Calculated properties

## MnZn (Pm-3m), +2% biaxial strain in the (110) plane
DFT-PBEsol results
remark: doubtful
electron spin polarization in an energy window around EF: -30.39 %